DFT results

When tetragonal Ni-Ag-In compound NiAgIn4 in I422, no. 97 is calculated with r2SCAN, the D(E) averaged from about 0.4 eV below to about 0.4 eV above EF is 0.443 states/eV per atom and the mixing energy relative to AgIn2 and NiIn2 in the I4/mcm structure is 54.45 meV atom⁻¹.

We ran HSE06@PBE on the cubic lanthanum oxyfluoride (110) surface in F-43m, no. 216 (slab thickness = 6.1 Å) and found that its conduction band minimum below the vacuum level is 0.83 eV.